{"formula": "GaP", "sg": "F-43m", "case": "As on Ga's site at the P core of the 30° Shockley partial, Burgers vector 1/6⟨112⟩, line along ⟨110⟩, glide plane (111), core structure: glide set, with its core atoms paired along the line, one defect per 15.4 Å of line", "xc": "HSE06 on r2SCAN geometries", "remark": "the same calculation in r2SCAN missed its lab check in Si", "Eb to the dislocation (Eb > 0 attractive), EF at midgap, q_core = 0, q_bulk = +1 [eV]": 1.23, "Eb to the dislocation (q = 0, Eb > 0 attractive) [eV]": 1.30}
{"formula": "Ge", "sg": "Fd-3m", "case": "C on Ge's site at the 90° Shockley partial, Burgers vector 1/6⟨112⟩, line along ⟨110⟩, glide plane (111), core structure: glide set, with the single-period reconstruction, one defect per 16.1 Å of line", "xc": "r2SCAN", "remark": "this method missed its lab check in Si", "binding energy to the dislocation (positive = attractive) at a Fermi level 0.02 eV above the VBM [eV]": 0.82, "binding energy to the dislocation (positive = attractive) at a Fermi level 0.25 eV above the VBM [eV]": 0.82}
{"formula": "hexagonal SiC", "sg": "#186", "case": "W_Si at the C core of the vacancy-type Frank partial, 4H polytype, Burgers vector 1/4[0001], line along ⟨11-20⟩, fault plane (0001), lowest core structure found, one defect per 12.3 Å of line", "xc": "r2SCAN", "remark": "this method missed its lab check in Si", "Eb to the dislocation (Eb > 0 attractive), EF at midgap, q_core = 0, q_bulk = +1 [eV]": 2.43, "Eb to the dislocation (q = +1, Eb > 0 attractive) [eV]": 2.20, "Eb to the dislocation (q = 0, Eb > 0 attractive) [eV]": 2.47}
{"formula": "cubic InP", "sg": "#216", "case": "S substituting for P at the P core of a 30° Shockley partial, Burgers vector 1/6⟨112⟩, line along ⟨110⟩, glide plane (111), core structure: glide set, with its core atoms paired along the line, one defect per 16.7 Å of line", "xc": "HSE06 on r2SCAN geometries", "remark": "the same calculation in r2SCAN missed its lab check in Si; includes the potential of a charged line, which depends on the cell", "binding energy to the dislocation (positive = attractive) at a Fermi level 0.55 eV above the VBM [eV]": 0.03, "binding energy to the dislocation (positive = attractive) at a Fermi level 1.29 eV above the VBM [eV]": 1.16}
{"formula": "hexagonal GaN", "sg": "#186", "case": "selenium on the nitrogen sublattice at a threading mixed dislocation with b = 1/3⟨11-23⟩, Burgers vector 1/3⟨11-23⟩, line along [0001], glide plane (1-100), lowest core structure found, one defect per 10.4 Å of line", "xc": "r2SCAN", "remark": "this method missed its lab check in Si; may not be converged with the cell's size", "Eb to the dislocation (q = +1, Eb > 0 attractive) [eV]": 2.56}
{"formula": "cubic AlSb", "sg": "#216", "case": "substitutional Mg on the Al site at the Sb-core 30° Shockley partial, Burgers vector 1/6⟨112⟩, line along ⟨110⟩, glide plane (111), core structure: glide set, with its core atoms paired along the line, one defect per 17.5 Å of line", "xc": "r2SCAN", "remark": "this method missed its lab check in Si; includes the potential of a charged line, which depends on the cell", "Eb to the dislocation (q = -1, Eb > 0 attractive) [eV]": 0.46}
{"formula": "cubic BAs", "sg": "#216", "case": "Be interstitial at the B-core 90° Shockley partial dislocation, Burgers vector 1/6⟨112⟩, line along ⟨110⟩, glide plane (111), core structure: glide set, with the double-period reconstruction, one defect per 13.5 Å of line", "xc": "HSE06 on r2SCAN geometries", "remark": "the same calculation in r2SCAN missed its lab check in Si; includes the potential of a charged line, which depends on the cell", "binding energy to the dislocation (positive = attractive) at a Fermi level 0.13 eV above the VBM [eV]": 1.71, "binding energy to the dislocation (positive = attractive) at a Fermi level 0.98 eV above the VBM [eV]": 1.71}
{"formula": "cubic Ta", "sg": "#229", "case": "C occupying an interstitial site at a ⟨100⟩ dislocation of edge character, Burgers vector ⟨100⟩, line along ⟨011⟩, glide plane (011), one defect per 9.3 Å of line", "xc": "RPBE on PBEsol geometries", "remark": "the same calculation in r2SCAN missed its lab check", "binding energy to the dislocation (positive = attractive) [eV]": 0.81}